Simulation summary

MnF3 (R-3c), lattice parameters set to CoF3 values by WC => computed band gap 0.0 eV
TiMo2CN2 (P3m1) by r²SCAN+rVV10 => computed band gap 0.0 eV
La5LuIn2N2 (I4/mmm) by HISS => computed band gap 0.0 eV
Cs5H3F2 (C2/m), (001) biaxial strain, ε = +1.2% by HSE06 => computed band gap 3.9 eV
Ta4FeCo (I422), shear strain of +1.5% between the [110] and [001] directions by HSE06 => computed band gap 0.0 eV
KLiS (P4/nmm) by PBE0@PBE => computed band gap 5.0 eV
WHfMo2S8 (P-6m2) by HSE06+D3(BJ) => computed band gap 0.0 eV
MgPd2Ga (P4/mmm) by LDA => computed band gap 0.0 eV